[PET-OMat-S (machine-learned potential)] NbV₅ intermetallic (Cmmm, no. 65): formation energy = 0.04 eV per atom
[PBEsol] Sr2AgGa3 (Pmm2): bulk modulus = 34 GPa
[HSE06] barium calcium phosphide BaCa₂P₂ (P3̄m1, no. 164): volume = 30.8 Å³ per atom
[WC] barium aluminum niobate (Fm3̄m, no. 225), +3% uniaxial strain along [111], other dimensions held: calculated smallest direct gap = 2.926 eV